Simulation summary

| formula | space group | system | theory | remark | result |
|---|---|---|---|---|---|
| Mo at the Σ11 (113)[11̄0] STGB in fcc Cu | - | on Cu sites, solute coverage 1.18 atoms/nm² | LDA + Landauer transport | the same calculation in r2SCAN missed its lab check on pure metals' clean boundaries; what a magnetic solute adds depends strongly on the functional; the functionals differ on the solute's moment; may not be converged; its magnetic state is unsure | spin-up specific resistance 0.907 fΩ m²; RA_↓ 0.907 fΩ m² |
| hydrogenated amorphous silicon carbon nitride (SiCN:H) with 21 at.% H (model composition Si₄₆N₃₂C₂₆H₂₈) | - | reaction Si-C + H2O → Si-OH + H-C of one molecule with one Si-C bond, at one 1.91 Å bond picked for a low product, with the attacked Si bonded to 2 N and 2 C, and the leaving C to 1 H and 3 Si at angles of 84°, 114° and 122° to the bond, in the product | r²SCAN+rVV10 | the glass is a bond-switching model | distance between the attacked Si and the leaving C 3.23 Å; Si–O distance (attacked atom to the molecule's O) 1.67 Å; d(O_molecule–H_transferred) 2.12 Å; distance d(C–H) between the leaving and transferred atoms 1.08 Å |
| interstitial Ga impurity in hydrogenated silicon carbonitride dielectric (amorphous SiCN:H, [H] = 21 at.%) | - | q = 0 e, averaged over the simulation cells | HSE06 on r²SCAN geometries | not checked against measurements; the glass is a bond-switching model; charge or spin leaves the guest in some cells; the guest binds to a flaw of the glass in some cells | energy barrier to migrate 10 Å from the most stable site 3.58 eV |
| m-HfO₂ | - | Nb_Hf–V_O, on O bonded to 3 Hf at 2.08 Å on average, magnetization 0 μB per cell at charge +3 and 1 μB per cell at charge +2 | r2SCAN | the pair isn't bound at some charges; such values missed their lab check | Franck–Condon relaxation energy in charge state +3 after a vertical transition from charge state +2 1.04 eV; Huang–Rhys factor in charge state +3, starting from the geometry of charge state +2 28; ħΩ (charge +3, +3/+2 configuration coordinate) 31 meV; Franck–Condon relaxation energy in charge state +2 after a vertical transition from charge state +3 1.05 eV; Huang–Rhys factor in charge state +2, starting from the geometry of charge state +3 27; ħΩ (charge +2, +3/+2 configuration coordinate) 33 meV |
| Si3Ge (P-4m2) with C on 6.25% of the Ge sites (7.5×10²⁰ cm⁻³) | - | ordered alloy, periodic array of neutral dopants, at the undoped r2SCAN lattice, no spin-orbit coupling | HSE06 on r²SCAN geometries | not checked against measurements | conduction band velocity normalized to the undoped band's at the level one electron per dopant would reach (corrected for the dopant array's band folding) 0.97; Bloch character of the unfolded conduction band at the filling level for one electron per dopant atom 92 %; contribution of carbon orbitals to the conduction band at the hypothetical Fermi surface for one electron per dopant 1.6 %; fraction of the conduction band on the replaced host atom prior to doping, at the filling level for one electron per dopant 1.7 % |
| Ga-As bond breaking by HF(aq) in GaAs modeled as a Ga(OH)₂(H₂O)-AsH₂ cluster | - | 3 additional explicit water molecules, 1 M etchant, pathway in which the metal first binds the incoming group | ωB97M-V/C-PCM//B3LYP-D4 | this method missed its lab check; includes the metal's uptake of water; the metal may hold too few waters | ΔG(separated reactants → reactant complex) at 25 °C -6.6 kJ/mol; ΔG_TS1 relative to the sum of the isolated reactants (Ga–F bond making, T = 25 °C) 19.0 kJ/mol; free energy of intermediate 1 (bond not yet cleaved, new ligand other than water bound to the metal) at 25 °C with respect to the separated reactants -38.5 kJ/mol; TS2 free energy referenced to the free reactants (H-transfer step, T = 25 °C) 55.0 kJ/mol; relative Gibbs energy ΔG of INT2 (bond uncleaved, incoming non-water group bound to the metal, 25 °C, separated reactants as zero) 2.3 kJ/mol; TS3 free energy vs. free reactants (Ga-As bond rupture, 25 °C) 0.7 kJ/mol |
| Os | P63/mmc | free-standing 0.87 nm diameter [10-10] nanowire, 20 atoms per repeat, 300 K, current along the wire, by projection on atomic spheres | r2SCAN | magnetic here, unlike the bulk, perhaps spuriously; functionals differ widely on its moments | ballistic conductance projected onto the under-coordinated atoms, normalised to the total 85.0 % |
| chlorinated α-Al2O3(0001), with 5.1 terminal Cl and 5.1 bridging OH per nm² | - | surface O atom (bonded to H and 3 Al; 2.6 Å below the surface's top heavy atom; one of 7 alike) | r²SCAN+rVV10 | - | d(O–H) 0.97 Å; minimum O–Al bond length 1.84 Å; maximum O–Al bond length 2.11 Å |
| indium gallium oxide (amorphous, 2 In per 1 Ga) | - | In atom (bonded to 5 O; 3.34 Å from the defect) at interstitial H (charge -1; as H on metal; nearest metals In at 1.9 Å, In at 1.9 Å, Ga at 2.5 Å, Ga at 2.6 Å and In at 3.2 Å) | LAK on r²SCAN geometries | such values missed their lab check, which had only other elements; a learned potential made the glass; usually not the lowest form at this charge; includes a lasting rearrangement of the glass | C_Q (e²qQ/h) of ¹¹⁵In 127 MHz |
| gaseous Sn(OMe)4⁻ | - | doublet, anion of: tetramethoxotin | ωB97X-D3(BJ) | - | zero-point energy correction 4.456 eV |
| Al₂MgO₄ spinel | Fd3̄m, No. 227 | Fe_Al, using elemental reference phases for the atomic chemical potentials | r²SCAN with HSE06 band edges | not checked against measurements | formation energy (EF = Eg/2) 4.52 eV; q minimizing the formation energy E_f(q) at EF = Eg/2 above the VBM 0.00 e |
| gas-phase dissociation SiF2(NHtBu) → SiF2 + NHtBu | - | - | r²SCAN-D4//ωB97X-D3(BJ) | not checked against measurements | bond dissociation energy (BDE) at 0 K 2.49 eV |